We ran DD-PBE0 on interstitial hydrogen in amorphous indium tin zinc oxide (In:Sn:Zn = 1:1:1) (mean value over samples) (remark: a learned potential made the glass; not checked against measurements; some of its traps are shallow in r2SCAN, and may ionise in a larger cell) and found that its energy of the conduction band minimum relative to the (+1/-1) transition level, between each charge state's most favourable site is -0.43 eV.
When Nb-site In in ferroelectric LiNbO3 (#161) is calculated with DD-RSH-CAM (remark: a charge may not be stable), the charge-state transition level (2−/3−) under the CBM is 0.44 eV.